Computed values

At the HSE06 on r2SCAN geometries level, a Zn atom (bonded to 4 O; 3.64 Å from the defect) at an O vacancy (charge +2; the missing O was bonded to 4 Zn; nearest metals Zn at 2.0 Å, Zn at 2.4 Å, Zn at 2.4 Å, Zn at 2.5 Å and Zn at 3.2 Å) in amorphous ternary oxide containing indium and zinc in a mole ratio of 1 to 5 (remark: such values missed their lab check; a learned potential made the glass; includes a lasting rearrangement of the glass) shows a quadrupole coupling C_Q of ⁶⁷Zn of 23.2 MHz. According to rev-vdW-DF2, SiCl2I2 adsorbed on Si-terminated tetragonal WSi2(112) (remark: an adsorbate has partly split) has a zero-point energy change on adsorption of -0.03 eV, a net Bader charge on the adsorbate of -0.93 e, a work function change on adsorption (one adsorbate per 1.24 nm²) of 0.25 eV and a highest harmonic wavenumber of the adsorbate of 448 cm-1. At the HSE06 ΔSCF on r2SCAN+rVV10 geometries level, a surface N atom (bonded to 2 Si, and to Al of the adsorbate; 1.5 Å below the adsorbate-free surface's top heavy atom) beside the adsorbed product of the step N-H* + AlCl3 → N-AlCl2* + HCl on β-Si3N4(0001) with 6.0 NH2 and 6.0 NH per nm² (coverage 0.67 per nm²) (remark: its lab check passed, but had no case like this; the product may have lower forms) shows a core-level N 1s binding energy (from the vacuum level of the adsorbate-free surface, calibrated to one measured line) of 400.09 eV and a core-level N 1s binding-energy shift (relative to the substrate's own line) of -0.35 eV. At the HSE06 level, N migration by the interstitial mechanism in InGaZnO4 (space group P2/m) (with its cations ordered, path: the lowest for long-range travel along one line, charge +3) (remark: not checked against measurements) shows a migration barrier of 1.10 eV. According to RPBE on rescaled rev-vdW-DF2 geometries, F substituting for one Ir atom at a depth of 3.8 Å in Ir(100) (remark: the same calculation in rev-vdW-DF2 missed its lab check on pure metals; the real surface reconstructs, unlike this one) has a substitution energy (F taken from gaseous HF minus ½ H2, Ir returned to solid Ir) of 4.66 eV. According to r2SCAN+rVV10, SiMe3Cl adsorbed on bare Si(100), with buckled dimers (p(2×2)) (coverage 0.85 per nm², intact) (remark: this method missed its lab check; at best metastable, as a reacted form is lower in r2SCAN+rVV10) has an adsorption energy (negative if bound) of -0.68 eV. According to r2SCAN+rVV10//rev-vdW-DF2, an atomic O adlayer on the Sc/Si-terminated ScSi(010) surface (c < a < b) (1.16 nm² cell) (remark: not checked against measurements; lies above a mixture of thinner and denser layers in rev-vdW-DF2; the program warned about an electronic state) has a mean formation energy per adsorbate (5.2 per nm², against O2(g)) of -4.24 eV and a mean formation energy per adsorbate (6.9 per nm², against O2(g)) of -4.31 eV. According to rev-vdW-DF2, substitutional Ge at the Mo site 0.6 Å below the Si-terminated Mo3Si(110) surface (remark: this method missed its lab check on pure metals) has a substitution energy (Ge taken from solid Ge, Mo returned to solid Mo) of 0.94 eV and a segregation energy (from the like site 4.1 Å deep, negative if this site is favored) of -0.74 eV. At the rev-vdW-DF2 with HSE06 band edges level, Ta_{Ti} in tetragonal perovskite barium metatitanate (with the pure elements as reservoirs) (remark: the perfect host is probably unstable at 0 K; not checked against measurements) shows a formation energy with Fermi level in mid gap of -0.72 eV and a most stable charge with Fermi level in mid gap of 1 e. At the ωB97X-D3(BJ) level, the gas-phase ligand-exchange reaction IrH(CO)4 + SiH2Cl2 → IrCl(CO)4 + SiH3Cl shows a Ir-Cl distance (new bond in the first product) of 2.38 Å, a Ir-Cl Mayer bond order (new bond in the first product) of 0.70, a Hirshfeld charge on the Ir in the first product of 0.06 e, a Si-H distance (new bond in the second product) of 1.48 Å, a Si-H Mayer bond order (new bond in the second product) of 0.95 and a Hirshfeld charge on the Si in the second product of 0.34 e. At the RPBE//r2SCAN+rVV10 level, the removal of one surface atom as CuCl(g) on initially bare Cu(111), after adsorbing 1.5 Cl per nm² (0.66 nm² cell) (remark: not checked against measurements; an upper bound) shows a removal energy (at the easiest site found, with any ligands taken from the surface) of 2.93 eV. At the r2SCAN-D4//ωB97X-D3(BJ) level, gaseous GeN (name: germanium mononitride) (remark: not checked against measurements; an electronic state is unsure) shows a vertical ionization energy of 9.69 eV. At the PBEsol on r2SCAN geometries level, Ta substituted at the Ru position in non-crystalline Ru37Ta37N26 (mean over sites) (remark: not checked against measurements; a learned potential made the glass; only 2 sites gave a value) shows a substitution energy (against bulk Ta and bulk Ru) of -0.04 eV. According to ωB97M-V//ωB97X-D3(BJ), the gas-phase dissociation GaMe2(tBu)⁻ → GaMe(tBu)⁻ + CH3 (remark: not checked against measurements; the ion is at best metastable) has a dissociation energy at 0 K of 2.07 eV. According to B2GP-PLYP-D3(BJ)//ωB97X-D3(BJ), the gas-phase ion-pair formation e⁻ + SeH(SMe) → Se(SMe)⁺ + H⁻ + e⁻ (remark: not checked against measurements) has a thermochemical threshold energy at 0 K of 10.60 eV. At the harmonic transition-state theory on r2SCAN+rVV10//rev-vdW-DF2 level, the dissociation of Al(iPr-AMD)(C2H5)2* into Al(C2H5)2* and iPr-AMD* on the Al/Ni-terminated NiAl(110) surface (iPr-amd: N,N'-diisopropylacetamidinate) (remark: the same calculation in rev-vdW-DF2 missed its lab check on barriers; a much lower path may exist; DFT didn't follow the whole path) shows a log10 of the forward rate constant in s⁻¹ (200 °C) of -0.9, a log10 of the forward rate constant in s⁻¹ (300 °C) of 0.9, a log10 of the forward rate constant in s⁻¹ (400 °C) of 2.3, a log10 of the backward rate constant in s⁻¹ (300 °C, per site at unit coverages) of -2.3 and a log10 of the reaction probability per collision from the gas (300 °C) of -9.5.